crystal  case  theory  remark  result
hydrogen-terminated silicon (111) with one Si-H bond per top-layer atom  etch step (*Si)GeH2(OH) → *SiH + GeH(OH)(g) (GeH(OH) leaving), computational cell spanning 1.15 nm² in the surface plane  transition-state theory on r²SCAN+rVV10  this method missed its lab check on barriers  log₁₀[k(25 °C)/s⁻¹] for the barrier-crossing step -11.2; log₁₀[k(250 °C)/s⁻¹] for the barrier-crossing step -0.8; log₁₀[k(600 °C)/s⁻¹] for the barrier-crossing step 4.7
otherwise Cl-covered Si(001)-2×1 with rebonded SB steps  reaction Cl* + H* → HCl(g) (recombinative desorption) at two neighbouring rebonded atoms at a step's foot (Ge-Cl and Ge-H), 4.73 nm² cell  transition-state theory on HSE06-D3(BJ)//r²SCAN+rVV10  r2SCAN+rVV10 missed its lab check on barriers; a state with two lone dangling bonds may have a lower, spin-polarized form; the products lie above the transition state; the saddle may be that of another motion  base-10 logarithm of the barrier-crossing rate constant in s⁻¹ at 400 °C 0.2; base-10 logarithm of the barrier-crossing rate constant in s⁻¹ at 600 °C 3.5; base-10 logarithm of the barrier-crossing rate constant in s⁻¹ at 800 °C 5.5; base-10 logarithm of the barrier-crossing rate constant in s⁻¹ at 1000 °C 6.9
low-cristobalite SiO2(101) with 4.9 single silanol groups per square nanometre  reaction O-Hf(C5H5)(NMe2)2* → O-HfH(C5H5)(NMe2)* + MeN=CH2 (β-hydride elimination; following O-H* + HfCp(NMe2)3 → O-Hf(C5H5)(NMe2)2* + HNMe2; the grafted Hf is bonded to one O of the surface), cell cross-section 1.63 nm² parallel to the surface  transition-state theory on rev-vdW-DF2//r²SCAN+rVV10  not checked against measurements; a lower path may exist; the products lie above the transition state  base-10 logarithm of the barrier-crossing rate constant in s⁻¹ at 100 °C -12.5; base-10 logarithm of the barrier-crossing rate constant in s⁻¹ at 200 °C -7.1; base-10 logarithm of the barrier-crossing rate constant in s⁻¹ at 300 °C -3.6; base-10 logarithm of the barrier-crossing rate constant in s⁻¹ at 400 °C -1.2
β-Si3N4(0001) terminated with 6.0 NH2 and 6.0 NH groups per nm²  reaction N-H* + N-SiH3* → (N)2SiH2* + H2 (later ligand exchange; following N-H* + SiH3(NiPr2) → N-SiH3* + HNiPr2; the grafted Si is bonded to one NH of the surface), cell cross-section 1.50 nm² parallel to the surface  transition-state theory on ωB97M-V//r²SCAN+rVV10 with a CCSD(T) cluster correction  r2SCAN+rVV10 missed its lab check on barriers  base-10 logarithm of the barrier-crossing rate constant in s⁻¹ at 100 °C -19.2; base-10 logarithm of the barrier-crossing rate constant in s⁻¹ at 200 °C -12.8; base-10 logarithm of the barrier-crossing rate constant in s⁻¹ at 300 °C -8.6; base-10 logarithm of the barrier-crossing rate constant in s⁻¹ at 400 °C -5.6